We ran HSE06 ΔSCF on r2SCAN+rVV10 geometries on a surface O atom (bonded to Si, and to Al of the adsorbate; 0.9 Å below the adsorbate-free surface's top heavy atom) beside reacted AlEt3 (split into C4H10Al (on O) and C2H5 (on Si)) on dried amorphous SiO2, with strained, exposed Si and 1.4 free OH per nm² (coverage 0.69 per nm²) (remark: its lab check passed, but had no case like this; one small patch, and a learned potential made the glass; the surface is metastable, as it has a lower form; other products may be lower) and found that its O 1s XPS binding energy referred to the vacuum level of the surface before adsorption and calibrated to a single measured peak is 536.85 eV and its O 1s core-level shift with respect to the substrate line is -1.31 eV.